{"formula": "cubic Cu (copper)", "sg": "Fm-3m", "case": "W solute atom at the (111) surface, unreconstructed vicinal (557), A-type steps, 12.4 Å terraces, W substituting for a mid-terrace surface Cu atom, one per 7.6 Å of step length", "xc": "r²SCAN+rVV10 on rescaled PBEsol geometries", "magnetic moment of W [μB]": 0.4}